With DD-r²SCANH, we obtain for Pt replacing Ag in triclinic AgCN₄H₄ (P1̄) (substituted fraction x = 1/4) a calculated HOMO-LUMO gap of 3.027 eV, a net magnetic moment of the simulation cell (spin only) of 1 Bohr magnetons and a maximum atom-resolved spin moment of 0.486 Bohr magnetons.

Calculations on Au replacing In (site 1 of 2) in monoclinic indium vanadate (C2/m) (substituted fraction x = 1/4) with WC yield a net magnetic moment of the simulation cell (spin only) of 2 Bohr magnetons and a maximum atom-resolved spin moment of 0.826 Bohr magnetons.

Calculations on a (1 0 0)-oriented surface of tetragonal MgSnP (P4/nmm) (8.8 Å thick film) with DFT-LDA (remark: doubtful: it includes the strain energy of another functional's geometry) yield a specific surface energy of 0.58 J/m².

With HSE, we obtain for a (1 1 0)-oriented surface of tetragonal gallium niobate (I4₁md) (4.6 Å thick film) an ionisation energy of 9.04 eV.

Calculations on the (001) surface of V4AlSe8 (F-43m) (10.1 Å film) with PET-OMat-S (machine-learned potential) yield a specific surface energy of 0.24 J/m².

Calculations on a (112̄0)-oriented surface of rhombohedral CaZrP₂ (R3m) (7.6 Å thick film) with HSE yield an electron affinity χ of 3.45 eV.

With SG4, we obtain for La3Ag5Zn6 (C2/m) an average DOS within approximately ±0.4 eV of the Fermi level of 0.596 states/eV per atom.

With HSE, we obtain for tetragonal K₂Mg₂AsSb (P4mm) a calculated band-gap energy of 1.70 eV.

Calculations on TaMo2B2 (P4/mbm) with DFT-LDA yield an average DOS within approximately ±0.4 eV of the Fermi level of 0.482 states/eV per atom.

Calculations on a (1 0 0)-oriented surface of orthorhombic La₅CoAu₂ (Pbam) (13.5 Å thick film) with GGA-PBEsol yield a calculated band-gap energy of 0.00 eV.

With r²SCAN, we obtain for Sb replacing vanadium (next to 3 S and 3 Se) in triclinic V₂Pt₂S₃Se₅ (P1) (substituted fraction x = 1/4) a net magnetic moment of the simulation cell (spin only) of 4 Bohr magnetons and a maximum atom-resolved spin moment of 1.664 Bohr magnetons.

Calculations on Pb replacing Ge (site 2 of 2) in tetragonal La₈SiGe₅ (I4̄) (substituted fraction x = 1/10) with HSE yield an average DOS within approximately ±0.4 eV of the Fermi level of 0.293 states/eV per atom.

With r²SCAN+rVV10, we obtain for Ge replacing In (site 1 of 4) in monoclinic In₂Ga₂P₃As (Pm) (substituted fraction x = 1/8) (remark: doubtful: it includes the strain energy of another functional's geometry) an energy of substitution of 1.41 eV.

Calculations on monoclinic Ca₄AsP₇ (Cm) with r²SCAN yield an As–neighbour distance averaged over the 2 closest atoms of 2.445 angstrom and a P–neighbour distance averaged over the 2 closest atoms of 2.279 angstrom.

With PBEsol+DMFT, we obtain for Ir12Co2Ni (I4/m) a largest lasting magnetic moment of any d shell in the paramagnetic regime of 0.627 Bohr magnetons, a maximum instantaneous local moment of a d shell of 1.605 Bohr magnetons and a quasiparticle mass renormalisation of 1.314.

With r²SCAN, we obtain for the (001) surface of MgYGe (I4/mmm) (15.1 Å film) an average nearest-neighbor distance of 2.956 angstrom, a separation of the film's two opposite outermost atomic planes of 12.66 angstrom and a separation of the closest pair of atoms of 2.930 angstrom.

With rMS-RPBEl, we obtain for Gd replacing Y in ThSi2-type yttrium disilicide (I4₁/amd) (substituted fraction x = 1/10) an average DOS within approximately ±0.4 eV of the Fermi level of 0.425 states/eV per atom, a spin polarization P close to the Fermi level of -1.73 %, a net magnetic moment of the simulation cell (spin only) of 6.948 Bohr magnetons and a maximum atom-resolved spin moment of 6.838 Bohr magnetons.

With r²SCAN+rVV10, we obtain for neutral H at an interstitial site in monoclinic La₆SiP₂Se₃ (C2/m) (36-atom supercell) an average DOS within approximately ±0.4 eV of the Fermi level of 0.341 states/eV per atom.

Calculations on a (1 0 0)-oriented surface of tetragonal Ti₃Au₄Al (I4/mmm) (6.6 Å thick film) with HISS yield a calculated band-gap energy of 0.00 eV.

With BEEF-vdW, we obtain for Ta replacing Zr in tetragonal Zr₄PtGa (I422) (substituted fraction x = 1/16) an average DOS within approximately ±0.4 eV of the Fermi level of 1.099 states/eV per atom.

With r²SCAN, we obtain for hexagonal HfNi₂Cu₃ (P6/mmm) a crystal density of 10.42 g/cm^3, an average nearest-neighbor distance of 2.441 angstrom and a Hf–neighbour distance averaged over the 6 closest atoms of 2.717 angstrom.

Calculations on a nanosheet of monoclinic ScClI₂ (C2/m) (layer count 1) with r²SCAN+D3(BJ) yield a cleavage energy of 0.16 J/m².

With PET-OMAD-S (machine-learned potential), we obtain for trigonal BeCdSSe (P3m1) an atomic volume of 20.6 A^3/atom.

With HISS, we obtain for orthorhombic Ta₂Ni₃Rh (Amm2) an average DOS within approximately ±0.4 eV of the Fermi level of 0.281 states/eV per atom.